Simulation summary

Task: estimate the HSE06-D3(BJ)//r2SCAN+rVV10 result for the etch step (*Si)2SiF2 + H2O(g) → (*Si)SiF2(OH) + *SiH (H2O breaking the Si-Si back bond; once the site has reacted with 1 F2) on F/Si(111) at a coverage of one F on every top-layer Si atom (in-plane cell area of 1.15 nm²) (remark: r2SCAN+rVV10 missed its lab check on barriers; a higher saddle may lie on the way; an adsorbed atom starts beneath the surface; the saddle covers only a later part of the step).
Answer: activation barrier (from the adsorbed state) 0.89 eV, transition-state energy (relative to the separated reactants) 0.61 eV and overall barrier (largest rise from any state to a later one) 0.89 eV

Q: What does RPBE//r2SCAN+rVV10 give for the reaction GeH4(g) → GeH3* + H* (dissociative adsorption; GeH3 goes to the C atom and H to the Si atom) at the two atoms of one dimer (bare Si and bare C) on clean Si(001)-2×1 (2.36 nm² cell) (remark: r2SCAN+rVV10 missed its lab check on barriers)?
A: The activation barrier (from the adsorbed state) is 0.35 eV, the transition-state energy (relative to the separated reactants) is 0.40 eV, the reverse barrier is 1.75 eV and the overall barrier (largest rise from any state to a later one) is 0.40 eV.

Task: estimate the ωB97M-V//r2SCAN+rVV10 result for the etch step (*O)2Si(OH)2 + HF(g) + HF(g) → (*O)SiF(OH)2 + *OH + HF(g) (HF breaking the Si-O back bond, with a second HF as the proton's relay) on α-quartz SiO2(0001) with a geminal silanol density of 9.7 × 10^14 OH/cm² (cell area 1.44 nm²) (remark: r2SCAN+rVV10 missed its lab check on barriers; a higher saddle may lie on the way; a lower path may exist; the saddle covers only a later part of the step).
Answer: activation barrier (from the adsorbed state) 1.62 eV and transition-state energy (relative to the separated reactants) 0.70 eV

Task: estimate the HSE06-D3(BJ)//r2SCAN+rVV10 result for the reaction PH3 → PH2* + H* (with the H going to the surface's N, opening one of the surface's Si-N bonds) on amorphous Si3N4 with 4.3 NH2 and 4.3 NH per nm² (1.16 nm² cell) (remark: r2SCAN+rVV10 missed its lab check on barriers; an unconfirmed saddle; its edge-sharing tetrahedra may be unusually reactive; one patch of a glass that a learned potential made; the saddle may be that of another motion; the slab has a lower form).
Answer: activation barrier (from the adsorbed state) 1.00 eV and transition-state energy (relative to the separated reactants) 0.56 eV

Task: estimate the r2SCAN+rVV10 result for the reaction SiHCl3(g) + H* → SiHCl2* + HCl(g) (exchange with a surface group; the two bonds swap partners) at a surface Ge atom on Ge(110) surface with H termination (surface supercell of 1.36 nm²) (remark: not checked against measurements).
Answer: activation barrier (from the adsorbed state) 2.20 eV, transition-state energy (relative to the separated reactants) 1.93 eV, reverse barrier (from the adsorbed products) 1.51 eV and overall barrier (largest rise from any state to a later one, desorption included) 2.20 eV

Q: What does ωB97M-V//r2SCAN+rVV10 give for the etch step *Hf + *OH + HCl(g) → *Hf-Cl + H2O(g) (HCl turning OH into H2O) on aminated monoclinic HfO2(001), with 3.8 bridging NH2 and 3.8 bridging OH per nm² (1.06 nm² cell) (remark: not checked against measurements; the surface is metastable, as it has a lower form)?
A: The activation barrier (from the adsorbed state) is 0.21 eV and the transition-state energy (relative to the separated reactants) is -0.04 eV.

Task: estimate the r2SCAN+rVV10 result for the ligand transfer F* + Hhfac → hfac* + HF, which hands hfac to a top Zr atom (originally bonded to 6 F) on β-ZrF4(100) (1.54 nm² cell) (remark: this method missed its lab check on barriers).
Answer: activation barrier (from the adsorbed state) 0.60 eV, transition-state energy (relative to the separated reactants) -0.84 eV, reverse barrier (from the adsorbed products) 0.38 eV and overall barrier (largest rise from any state to a later one, desorption included) 0.81 eV

Q: What does rev-vdW-DF2//r2SCAN+rVV10 give for the reaction Ru(PhEt)(Et-chd) → Ru(PhEt)* + Et-chd* (Ru(PhEt)(Et-chd) = (1-ethyl-1,4-cyclohexadiene)(ethylbenzene)ruthenium) at a full inhibitor layer of bis(dimethylamino)dimethylsilane (bound by SiMe2(NMe2)2 → SiC4H12N* + C2H6N*; 1.1 per nm²) on bare (100) face of TiN (supercell area of 1.78 nm²) (remark: not checked against measurements; a spectator ligand has slipped on or left its metal; a structure isn't fully relaxed; from a constrained structure, not a true saddle; its electronic state is in doubt)?
A: The activation barrier (from the adsorbed state) is 2.93 eV.

Task: estimate the HSE06-D3(BJ)//r2SCAN+rVV10 result for the reaction BCl3 → BCl2* + Cl* (with further changes of bonds, opening one of the surface's Si-Ge bonds) on Cl-terminated Si0.5Ge0.5(100)-(2×1) (one Cl per dimer atom) (supercell area of 1.22 nm²) (remark: r2SCAN+rVV10 missed its lab check on barriers; one random arrangement of the alloy).
Answer: activation barrier (from the adsorbed state) 1.88 eV and transition-state energy (relative to the separated reactants) 1.58 eV

Task: estimate the r2SCAN+rVV10 result for the reaction Mo(C6H6)2 → Mo(C6H6)* + C6H6 on Cu2O(100) with 5.6×10¹⁴ cm⁻² bridging OH (copper native oxide model) (supercell area of 1.43 nm²) (remark: this method missed its lab check on barriers; a higher saddle may lie on the way; a lower path may exist; an unconfirmed saddle; its electronic state is in doubt).
Answer: activation barrier (from the adsorbed state) 1.70 eV

Q: What does r2SCAN+rVV10 give for the reaction Ta(NtBu)(NMe2)3 → Ta(NMe2)3* + NtBu* (Ta(NtBu)(NMe2)3 = (tert-butylimido)tris(dimethylamido)tantalum) on bare W(110) surface (supercell area of 1.13 nm²) (remark: this method missed its lab check on barriers; crowded by its periodic images)?
A: The activation barrier (from the adsorbed state) is 0.82 eV and the transition-state energy (relative to the separated reactants) is -3.78 eV.

Task: estimate the rev-vdW-DF2//r2SCAN+rVV10 result for the ligand transfer F* + HCl → Cl* + HF, which hands Cl to the added Al atom (originally bonded to 5 F) on α-AlF3(01-12) with an added AlF3 monomer (cell area 1.92 nm²) (remark: r2SCAN+rVV10 missed its lab check on barriers; a higher saddle may lie on the way; the barrier may be largely the molecule's release from another site).
Answer: activation barrier (from the adsorbed state) 1.49 eV, transition-state energy (relative to the separated reactants) 0.58 eV and reverse barrier (from the adsorbed products) 0.46 eV

Task: estimate the rev-vdW-DF2//r2SCAN+rVV10 result for the reaction N-H* + HfCp(OMe)3 → N-Hf(OMe)3* + CpH (HfCp(OMe)3 = (cyclopentadienyl)trimethoxohafnium) on AlN(0001) with every outermost Al atom capped, 75% by NH2 and 25% by NH3 (supercell area of 1.00 nm²) (remark: r2SCAN+rVV10 missed its lab check on barriers; a lower path may exist; the polar slab has an unscreened field).
Answer: activation barrier (from the adsorbed state) 1.85 eV and transition-state energy (relative to the separated reactants) 1.20 eV

Q: What does rev-vdW-DF2//r2SCAN+rVV10 give for the etch step *MoCl3 + *Cl → MoCl4(g) (the Mo is an adatom, and takes Cl from the terrace) on Mo(110) whose terrace holds 5.4 Cl atoms per nm² (cell area 1.12 nm²) (remark: not checked against measurements; a structure isn't fully relaxed; its electronic state is in doubt)?
A: The activation barrier is 0.17 eV and the reverse barrier (from the adsorbed products) is 0.51 eV.

Task: estimate the ωB97M-V//r2SCAN+rVV10 result for the reaction CH3* + H* → CH2* + H2(g) (elimination from an adsorbed fragment; the group's H leaves with the other site's H) at two bonded surface atoms (Ga-CH3 and N-H) on otherwise uncovered (10-10) surface of GaN (surface supercell of 1.32 nm²) (remark: not checked against measurements).
Answer: activation barrier 5.00 eV

Q: What does rev-vdW-DF2//r2SCAN+rVV10 give for the reaction Sb (adatom) + Si (top layer) → Sb (top layer) + Si (adatom) (an adatom's exchange into the top layer) on clean Si(001)-2×1 (2.36 nm² cell) (remark: not checked against measurements; a bare dimer is flat rather than buckled in some state; its electronic state is in doubt; other bonds change too)?
A: The activation barrier is 1.49 eV and the reverse barrier is 1.38 eV.

Q: What does rev-vdW-DF2//r2SCAN+rVV10 give for the reaction Ru(EtCp)(NC4H4) → C11H12NRu* + H* (by C-H scission; Ru(EtCp)(NC4H4) = (ethylcyclopentadienyl)(pyrrolyl)ruthenium) on bare TiSi2(001) in the C54 phase (supercell area of 1.57 nm²) (remark: r2SCAN+rVV10 missed its lab check on barriers; its electronic state is in doubt; the adsorbed molecule has a nearly broken bond; the slab has a lower form)?
A: The activation barrier (from the adsorbed state) is 0.91 eV.

Task: estimate the optB88-vdW//r2SCAN+rVV10 result for the reaction C4H9S* + H* → BuSH at a full inhibitor layer of butanethiol (bound by BuSH + OH* → C4H9S* + H2O; 2.7 per nm²) on a-TiO2 (4.1 OH/nm²) (supercell area of 1.46 nm²) (remark: r2SCAN+rVV10 missed its lab check on layers' densities and losses; a higher saddle may lie on the way; one patch of a glass that a learned potential made; the reference surface relaxed to a lower form).
Answer: activation barrier 0.90 eV

Q: What does optB88-vdW//r2SCAN+rVV10 give for the reaction O-H* + SiH4 → O-SiH3* + H2 on amorphous Al2O3 with 7.2 OH per nm² (1.11 nm² cell) (remark: r2SCAN+rVV10 missed its lab check on barriers; a higher saddle may lie on the way; an unconfirmed saddle; includes a surface proton's move; one patch of a glass that a learned potential made; other bonds change too; the slab has a lower form)?
A: The activation barrier (from the adsorbed state) is 0.82 eV.

Q: What does HSE06-D3(BJ)//r2SCAN+rVV10 give for the reaction (O)2GaEt* + H2O → (O)2Ga(OH)* + C2H6 (co-reactant's ligand exchange; following O-H* + GaEt3 → O-GaEt2* + C2H6 and then O-H* + O-GaEt2* → (O)2GaEt* + C2H6; the grafted Ga is bonded to two O and two OH of the surface) on β-Ga2O3(010), hydroxylated, terminal OH 5.8 nm⁻², bridging OH 5.8 nm⁻² (surface supercell of 1.37 nm²) (remark: r2SCAN+rVV10 missed its lab check on barriers; a higher saddle may lie on the way; the barrier may be largely the molecule's release from another site)?
A: The activation barrier (from the adsorbed state) is 1.46 eV, the transition-state energy (relative to the separated reactants) is 0.40 eV and the reverse barrier (from the adsorbed products) is 1.15 eV.

Q: What does rev-vdW-DF2//r2SCAN+rVV10 give for the reaction H(g) + CH3* → CH2* + H2(g) (abstraction by a radical) at a surface C atom on otherwise hydrogen-terminated diamond(111) (H on an adjacent C, 0.88 nm² surface cell) (remark: r2SCAN+rVV10 missed its lab check on barriers)?
A: The activation barrier (from the adsorbed state) is 0.27 eV, the transition-state energy (relative to the separated reactants) is 0.14 eV, the reverse barrier (from the adsorbed products) is 0.53 eV and the overall barrier (largest rise from any state to a later one, desorption included) is 0.27 eV.

Task: estimate the rev-vdW-DF2//r2SCAN+rVV10 result for the ligand transfer F* + AlCl(CH3)2 → Cl* + AlF(CH3)2, which hands Cl to a top Al atom (originally bonded to 4 F and 2 O) on amorphous AlOF model (cell area 1.39 nm²) (remark: r2SCAN+rVV10 missed its lab check on barriers; a higher saddle may lie on the way; a lower path may exist; one site of one small amorphous model; the barrier may be largely the molecule's release from another site; the starting site has a lower form).
Answer: activation barrier (from the adsorbed state) 1.64 eV, transition-state energy (relative to the separated reactants) 0.25 eV, reverse barrier (from the adsorbed products) 1.80 eV and overall barrier (largest rise from any state to a later one, desorption included) 1.80 eV

Task: estimate the rev-vdW-DF2//r2SCAN+rVV10 result for the reaction TiBr4 → TiBr3* + Br* on bare Ru(0001) surface (supercell area of 1.01 nm²) (remark: r2SCAN+rVV10 missed its lab check on barriers; a higher saddle may lie on the way; other bonds change too; the adsorbed molecule has a nearly broken bond).
Answer: activation barrier (from the adsorbed state) 0.07 eV

Task: estimate the rev-vdW-DF2//r2SCAN+rVV10 result for the reaction O-H* + O-BCl2* → (O)2BCl* + HCl (later ligand exchange; following O-H* + BCl3 → O-BCl2* + HCl; the grafted B is bonded to one O and one OH of the surface) on a-InGaZnO4 with 6.9 OH/nm² (surface supercell of 1.16 nm²) (remark: r2SCAN+rVV10 missed its lab check on barriers; a higher saddle may lie on the way; no saddle was found; one patch of a glass that a learned potential made).
Answer: activation barrier (from the start of the path) 1.26 eV